formula, space group, case, functional, remark, result
ThCr2Si2-type SrPd2Sb2, "I4/mmm, no. 139", -, r²SCAN, -, atomic volume 24 Å³ per atom
Ca8 O31 Ta16, "Cm, no. 8", -, r²SCAN, -, theoretical density 8.83 g/cm3; decomposition energy (negative if stable) 62 meV/atom; cohesion energy 7.04 eV per atom
Ti2Te3, Cm, -, GGA-PBEsol, -, bulk modulus K 60 GPa
Ge1 Nd6 O24 V5, "Imm2, no. 44", -, r²SCAN, 4f moments left out; the magnetic order is undecided, net magnetic moment μ 0.0 Bohr magnetons per atom
Ba7 Na2 S7 Si2, "P21/m, no. 11", -, r2SCANh, -, atomic volume 32 Å³ per atom
O19 Ti10 (20-1) surface, "C2/m, no. 12", -, r²SCAN, -, E_vac − EF 4.2 eV
Ni4 Zn1 Zr1 (110) surface, "F-43m, no. 216", NM calculation, r²SCAN, -, surface energy γ 2.3 J/m²
Hf7 O16 Pd1, "P1, no. 1", -, r²SCAN, -, calculated Eg 1.7 eV
Cs1 Cu1 Hf1 S1 Se2, "Cmcm, no. 63", -, HSE, -, ΔEf -1.3 eV per atom
PbNb2Mo4S12, Pnnm, "(010) surface, against: TiO2", r2SCAN+rVV10, -, semi-local DFT ionization potential (IP) 4.61 eV; electron affinity (semilocal DFT) 3.69 eV
Na2 O13 Si6, "P21/c, no. 14", -, r²SCAN, -, atomic volume 14 Å³ per atom
Al2 Zr1, "P6/mmm, no. 191", -, r²SCAN, -, shear modulus of elasticity 78 GPa; Young's modulus (Y) 190 GPa
Ga1 O3 V1, "P-1, no. 2", "ion: H, by: interstitial, directions: 1", "r2SCAN+U (on a learned potential's structures, which DFT didn't relax again where its forces were small, with any size correction from that potential's own relaxations)", -, interstitial H migration barrier along the lowest-energy path 0.34 eV
Cu1 Li2 O4 V1, "Pmn21, no. 31", -, HSE, -, calculated minimum direct energy gap 2.88 eV
Nb5N6, P3112, -, r²SCAN, -, theoretical density 7.41 g/cm3; decomposition energy (negative if stable) 74 meV/atom; cohesion energy 6.75 eV per atom; D(EF) 0.35 per eV per atom
Rb2LiScH6, Fm-3m, -, r²SCAN, -, net magnetic moment μ 0.0 Bohr magnetons per atom